BEEF-vdW on rescaled rev-vdW-DF2 geometries run on N incorporated interstitially just under the mixed Co–Si termination of CoSi(100), 1.3 × 10¹⁴ N atoms/cm², most stable position down to a depth of 2.15 Å (remark: the same calculation in rev-vdW-DF2 missed its lab check on pure metals; the clean slab may be magnetic) finished: ΔE_abs for NH₃(g) → N(abs) + 3/2 H₂(g) (negative if exothermic) = 2.65 eV